At the r2SCAN+rVV10 level, a cluster of 4 tin atoms on the ruthenium (0001) surface with a quarter monolayer of oxygen ordered (2×2) in hcp hollow sites (most stable flat-lying geometry) (remark: the slab's magnetism may be an artefact) shows a closest Sn···Sn contact within the cluster of 3.04 Å, a minimum distance to surface Ru atoms of 2.61 Å, a net atomic charge summed over the cluster, Bader method of 1.68 e, a sum of the Hirshfeld spin moments of the cluster atoms of 0.0 μ_B and an adhesion energy of the cluster to the support, without cluster relaxation energy (positive = attractive) of 10.45 eV.